Calculated properties

compound  system  functional  remark  result
reaction Ru(dmpd)2* → Ru(CH3C(CH)CHC(CH2)CH3)(dmpd)* + H* on Ru(10-15)  dmpd: 2,4-dimethylpentadienyl  RPBE//rev-vdW-DF2  -  Ea from the adsorbed reactant 0.06 eV; energy of the activated complex relative to the reactant in the gas phase -1.22 eV
dissociation of adsorbed Al(CH3)3Cl into adsorbed Al(CH3)2Cl and CH3 on the Al-terminated Al3Ta(110) surface  -  optB88-vdW//rev-vdW-DF2  the same calculation in rev-vdW-DF2 missed its lab check; an earlier saddle may be higher  Ea from the adsorbed reactant 0.36 eV